First-principles data

In2Ga3N5 (Imm2) was studied in r2SCAN, where its hole mass (harmonic mean over directions) equals 0.921 m_e.

RbLiBr2 (Immm) was studied in WC (remark: doubtful), where its hole mass (harmonic mean over directions) equals 1.189 m_e.

MgCdZn4Se4STe (P1) was studied in MVS, where its hole mass (harmonic mean over directions) equals 0.469 m_e.

Mg2CdZnSe4 (P-4m2) was studied in PBEsol, where its hole mass (harmonic mean over directions) equals 0.347 m_e, its shear modulus (Hill average) equals 17.15 GPa, its Young's modulus (Hill average) equals 46.38 GPa, its elastic constant C11 equals 81.28 GPa and its elastic constant C12 equals 29.74 GPa.

RbCsMgBr4 (I4mm) was studied in r2SCAN (remark: doubtful), where its hole mass (harmonic mean over directions) equals 1.573 m_e.

Na2SrSiO4 (I-42m) was studied in PBEsol, where its hole mass (harmonic mean over directions) equals 3.603 m_e, its shear modulus (Hill average) equals 23.77 GPa, its Young's modulus (Hill average) equals 64.53 GPa, its elastic constant C11 equals 159.6 GPa and its elastic constant C12 equals 6.96 GPa.

Within r2SCAN, MgCd2ZnSTe3 (Amm2) is found to have a hole mass (harmonic mean over directions) of 0.277 m_e.

SrZn2O3 (Immm) was studied in HLE17, where its hole mass (harmonic mean over directions) equals 1.245 m_e.

Within PBEsol, MgHf2O5 (Cmcm) (remark: doubtful) is found to have a hole mass (harmonic mean over directions) of 1.014 m_e.

Within vdW-DF3-opt1, Mg2Zn2S2SeTe (Pm) is found to have a hole mass (harmonic mean over directions) of 0.381 m_e and an energy of mixing from Zn4S2SeTe and Mg4S2SeTe in the Pm structure of -1.119 meV/atom.

Within PBEsol, Al6NP5 (P3m1) is found to have a hole mass (harmonic mean over directions) of 0.382 m_e, a shear modulus (Hill average) of 40.93 GPa, a Young's modulus (Hill average) of 107.2 GPa, an elastic constant C11 of 144.5 GPa and an elastic constant C12 of 72.42 GPa.

Within r2SCAN, Zn3Sn2SiP6 (C2) is found to have a hole mass (harmonic mean over directions) of 0.235 m_e.

Ca3Hf2ZrN6 (C2/m) was studied in AM05, where its hole mass (harmonic mean over directions) equals 0.388 m_e.

Within r2SCAN, In4GaPAs4 (Imm2) (remark: doubtful: the gap is so narrow that the bands may be inverted) is found to have a hole mass (harmonic mean over directions) of 0.061 m_e.

SrMgZn2HF7 (Amm2) was studied in r2SCAN, where its hole mass (harmonic mean over directions) equals 1.742 m_e and its highest zone-centre vibration of the computed cell equals 1299 cm⁻¹.

Within TASK, Na3LiSe2 (P-4m2) (remark: doubtful) is found to have a hole mass (harmonic mean over directions) of 1.169 m_e.

Within r2SCAN, InGa3Al2Sb6 (C222) is found to have a hole mass (harmonic mean over directions) of 0.128 m_e.

Ga4SiGeSe2 (I-4) was studied in HSE06, where its hole mass (harmonic mean over directions) equals 0.181 m_e, its shear modulus (Hill average) equals 36.42 GPa, its Young's modulus (Hill average) equals 90.99 GPa, its highest zone-centre vibration of the computed cell equals 395.9 cm⁻¹, its energy of mixing from Ga2SiSe and Ga2GeSe in the I-42d structure equals 0.437 meV/atom and its Poisson's ratio (Hill average) equals 0.249.

Within PBEsol+D3(BJ), In4Al3P6Sb (Cm) is found to have a hole mass (harmonic mean over directions) of 0.212 m_e.

Within N12, Zn8SeTe7 (P-42m) is found to have a hole mass (harmonic mean over directions) of 0.201 m_e.

RbKCa2As2 (P4mm) was studied in PBEsol, where its hole mass (harmonic mean over directions) equals 0.946 m_e, its shear modulus (Hill average) equals 10.77 GPa, its Young's modulus (Hill average) equals 27.99 GPa, its elastic constant C11 equals 47.71 GPa and its elastic constant C12 equals 4.40 GPa.

Lu2Al2GaN5 (R-3m) was studied in optB88-vdW, where its hole mass (harmonic mean over directions) equals 0.519 m_e.

Within r2SCAN+D3(BJ)-ATM, In2GaAlSb4 (Amm2) is found to have a hole mass (harmonic mean over directions) of 0.068 m_e and an energy of mixing from In3AlSb4 and Ga3AlSb4 in the Amm2 structure of 6.665 meV/atom.

LiAlSe2 (P-3m1) was studied in TASK, where its hole mass (harmonic mean over directions) equals 0.564 m_e.